DFT results

a single Cu adatom on Pt(100) | transition-state theory on PBEsol with r²SCAN+rVV10's prefactor (remark: the same calculation in r2SCAN+rVV10 missed its lab check on barriers; the prefactor is assumed, and may be tenfold off) | rate per path of exchange with a surface atom (25 °C) 0.0010 s⁻¹ | rate per path of exchange with a surface atom (100 °C) 1.4 s⁻¹ | rate per path of exchange with a surface atom (250 °C) 5100 s⁻¹ | rate per path of exchange with a surface atom (400 °C) 490000 s⁻¹
Al(CH3)2(Cp)(ads) → Al(CH3)2(ads) + Cp(ads) on RuAl(110) with Al/Ru termination | optB88-vdW//rev-vdW-DF2 (remark: the same calculation in rev-vdW-DF2 missed its lab check; an adsorbate's ring lies on the surface, and has nearly left its metal; further bonds break past the saddle) | activation barrier from the adsorbed reactant 0.43 eV
P42/nmc-phase Hf0.5Zr0.5O2 whose cation sites are 6.25% Gd and whose O sites are 1.56% vacant, the vacancies compensating the dopant, clamped to the polar phase's (001) plane at +2% biaxial strain, in its own lowest orientation, one quasi-random Hf15Zr15Gd2O63 cell | r²SCAN+rVV10 (remark: this method missed its lab check; the tetragonal cell is distorted, and is tetragonal only on average) | energy relative to the polar Pca21 film -21.1 meV per formula unit
4H-SiC (P6_3mc), substitutional phosphorus on the silicon site paired with substitutional nitrogen on the carbon site, 4H polytype, charge 0, Cs symmetry, local vibrational mode: the 2nd highest of 3, mostly of atoms other than the defect's P and N, in a phonon gap | r2SCAN | share of the mode's kinetic energy (on a Si 2.51 Å from the defect's P) 0.03